GGA-PBEsol gives Se<sub>Br</sub> in a sheet of HfNBr (1 in 8) a unit cell dimension a of 3.576 Å, a thickness d from the bottommost to the topmost atom of 6.522 Å, an average distance from the impurity site to the 6 nearest atoms of 2.990 Å and a per-atom area change ΔA/A<sub>0</sub> of -0.426 %.